Simulation summary

B$_5$PAsSb$_3$ in R3m, under biaxial strain of +0.75% in the (10$\bar{1}$0) plane
functional: GGA-PBEsol
strain energy: 1.598 meV/atom
direction-averaged in-plane stress σ$_{ip}$ (positive for tension): 2.150 GPa

thortveitite (scandium disilicate) in C2/m, under biaxial strain of +1.2% in the (001) plane
functional: rigid-ion Morse (force field)
strain energy: 2.343 meV/atom
direction-averaged in-plane stress σ$_{ip}$ (positive for tension): 2.640 GPa

MgZn2SeTe2 in P3m1
functional: GGA-PBEsol
heat of formation: -0.58 eV per atom

FrPtF6 in R-3m, -1% biaxial strain in the (0001) plane
functional: GGA-PBEsol
remark: doubtful: two programs disagree under PBEsol
V/N: 19.1 Å³/atom

RbClF$_2$ in R$\bar{3}$m
functional: WC
theoretical band-gap energy: 3.40 eV

Al$_2$In$_2$N$_3$As in Cmm2, external pressure of 3 GPa
functional: r²SCAN
longest N bond length in the first coordination shell: 2.199 Å
volume change: -2.200 %

Ti4SiC3 in Pm-3m
functional: HSE
heat of formation: -0.51 eV per atom

CaAgSeBr in R-3m
functional: rVV10
compression modulus: 31 GPa

GaAu$_2$Mg in P4/mmm
functional: PET-OMat-S (machine-learned potential)
heat of formation: -0.38 eV per atom

Cs$_2$SiS$_3$ in C2/m, under uniaxial strain of -2.25% in the [010] direction
functional: r2SCAN+D4
strain energy: 2.002 meV/atom
uniaxial tensile stress (negative in compression): -0.896 GPa

Ti3Cu4Ge2 in P-62m
functional: r²SCAN
lattice parameter a: 6.159 Å
cell parameter along the c axis: 3.832 Å
theoretical density: 7.163 g/cc
mean nearest-neighbor separation: 2.446 Å

TaTiCSi in Pmm2, lattice parameters set to TiVCSi values
functional: r²SCAN
density of states within about 0.2 eV of the Fermi energy: 0.550 states/eV per atom

2H-tungsten disulfide in P6$_3$/mmc, under uniaxial strain of -3% in the [1$\bar{1}$00] direction
functional: r2SCAN+rVV10
theoretical band-gap energy: 1.17 eV
observed: unstrained WS2 (P63/mmc): band gap = 1.4 eV (indirect, bulk)

Cd$_4$SSe$_3$ in Pmn2$_1$
functional: vdW-DF-C09
heat of formation: -0.58 eV per atom

SiGe$_9$ in I$\bar{4}$m2
functional: HSE
lattice parameter a: 4.001 Å
cell parameter along the c axis: 28.28 Å
theoretical density: 5.000 g/cc
mean nearest-neighbor separation: 2.446 Å
d$_{min}$(Ge–first shell): 2.422 Å
longest Ge bond length in the first coordination shell: 2.459 Å

Fe2SiGe in P4/mmm
functional: vdW-DF3-opt1
remark: without LO-TO splitting
highest-frequency Γ mode without LO–TO splitting: 344 cm-1

HfCo$_2$Si$_2$ in I4/mmm, under biaxial strain of +1% in the (110) plane
functional: HISS
remark: without LO-TO splitting
highest-frequency Γ mode without LO–TO splitting: 522 cm-1

H$_5$NBr$_2$ in Imm2
functional: rVV10
remark: doubtful
direction-averaged hole mass m$_h$ (harmonic mean): 1.805 m_e

AgPdSrLa in Amm2
functional: GGA-PBEsol
V/N: 27.0 Å³/atom

Mg$_2$SrAs$_2$ in I4/mmm
functional: HSE
photon energy at which the absorption coefficient reaches 10 μm⁻¹: 2.538 eV
power reflection coefficient at 589 nm: 31.20 %
n(589 nm): 3.531
extinction coefficient k at 589 nm: 0.044
n(193 nm): 1.304
extinction coefficient k at 193 nm: 2.391

Al$_5$N$_2$PAs$_2$ in R3m, external pressure of 2 GPa
functional: GGA-PBEsol
softest optical mode frequency at q = 0 (negative if unstable): 48.59 cm-1

Ti$_2$Ge in I4/mmm
functional: GGA-PBEsol
ρλ figure of merit for basal-plane transport: 28.87 10⁻¹⁶ Ω m²
product of resistivity and electron mean free path along the c direction: 14.47 10⁻¹⁶ Ω m²

PtV in Pm$\bar{3}$m
functional: GGA-PBEsol
remark: without LO-TO splitting
highest-frequency Γ mode without LO–TO splitting: 151 cm-1

ThSrBr$_6$ in R$\bar{3}$, lattice parameters set to SrThCl$_6$ values
functional: GGA-PBEsol
softest optical mode frequency at q = 0 (negative if unstable): 25.06 cm-1

GaCuNiLa in R3m
functional: GGA-PBEsol
c$_{13}$: 56.60 GPa
c$_{33}$: 114.4 GPa
c$_{44}$: 24.32 GPa
isotropically averaged Drude plasma energy: 4.556 eV
ab-plane unscreened plasma frequency: 5.149 eV
Drude plasma frequency for light polarized along c: 3.041 eV

K$_2$RbCsI$_4$ in P2/m, external pressure of 2 GPa
functional: B1WC
theoretical minimum direct band gap: 5.082 eV

ZnPdZr$_2$ in P4/mmm
functional: rev-vdW-DF2
density of states within about 0.2 eV of the Fermi energy: 0.818 states/eV per atom
average electron speed at the Fermi level: 3.428 10⁵ m/s

Au$_2$RbCsCl$_2$F$_4$ in Cm
functional: r²SCAN
static ε$_r$: 4.9

Pd3WSe5 in R3
functional: GGA-PBEsol
compression modulus: 99 GPa

In2AlGaO6 in Cm
functional: DFT-LDA
remark: doubtful: it includes the strain energy of another functional's geometry
heat of formation: -2.19 eV per atom

Al$_3$IrRu$_4$Ti$_2$ in P4mm
functional: r²SCAN
lattice parameter a: 3.027 Å
cell parameter along the c axis: 15.04 Å
theoretical density: 9.319 g/cc
mean nearest-neighbor separation: 2.597 Å

CuPtBa$_2$ in R3m
functional: HSE
theoretical band-gap energy: 0.00 eV